{"compound": "o-HfO2", "space_group": "Pca21", "system": "Y-Zr pair (YHf–ZrHf), charge +1, spin 1, about C1 symmetry, nucleus: O with 2 Hf at 2.02 to 2.12 Å and 1 Y at 2.42 Å, 2.34 Å from the atom with the most spin", "method": "DD-PBE0 on HSE06 geometries", "remark": "the electron may be partly the host's own", "Fermi contact hyperfine coupling a_iso of ¹⁷O [MHz]": -19.4, "¹⁷O anisotropic hfi parameter (A∥ − a)/2 [MHz]": -29.6, "nuclear quadrupole coupling constant of ¹⁷O [MHz]": -6.09, "net spin within the atom's Voronoi cell [electrons]": 0.372}